DFT results

Crystal & Case & Method & Widest angle at vanadium between V–Cl and V–N bonds [degrees] \\
\hline
gaseous VCl3(NHtBu) & name: (tert-butylamido)trichlorovanadium & ωB97X-D3(BJ) & 109 \\